Crystal; Space group; Method; Enthalpy of formation [eV per atom]
Hg8Cd7RhTe8Se8; P1; r2SCAN+rVV10; -0.33
Ba24RhSn7O40; I-4; DFT (r2SCAN); -2.49
AgPS; Pbcn; DFT (r2SCAN); -0.17
BiNi2Te2; P6_3/mmc; r2SCAN+rVV10; -0.18